Calculated properties

formula; system; theory; remark; result
reaction MoH2(EtCp)2* → MoH2(cyclo[C(CH2CH2)CHCHCHCH])(EtCp)* + H* on Mo(110); -; rev-vdW-DF2; this method puts whole depositions too far uphill; reaction energy for separately adsorbed reactants and products -0.48 eV
H₂* → 2 H* on acac-precovered Ru(0001) (1.9 acac/nm²); 1.59 nm² cell, acac: acetylacetonate; RPBE//rev-vdW-DF2; "not checked against measurements; an adsorbed state may be short-lived"; reaction energy for separately adsorbed reactants and products -0.53 eV
amorphous SiO₂ surface with an OH density of 4.1 nm⁻²; "reaction O-H* + Hf(MeCp)2Me(OMe) → O-Hf(MeCp)2Me* + MeOH (Hf(MeCp)2Me(OMe) = methoxo(methyl)bis(methylcyclopentadienyl)hafnium) at a full inhibitor layer of (dimethylamino)trimethylsilane (bound by SiMe3(NMe2) + H* → SiC3H9* + C2H7N; 2.8 per nm²), less one molecule per cell,, 1.45 nm² cell"; ωB97M-V//r²SCAN+rVV10; "not checked against measurements; one patch of a glass that a learned potential made; the separated products may be too high; the slab has a lower form"; ΔEr for non-interacting reactants going to non-interacting products 0.02 eV
reaction Rh(acac)3* + H* → Rh(acac)2* + Hacac* on Rh(211); Hacac: acetylacetone (enol), acac: acetylacetonate; RPBE//rev-vdW-DF2; this method puts whole depositions too far uphill; reaction energy for separately adsorbed reactants and products -1.00 eV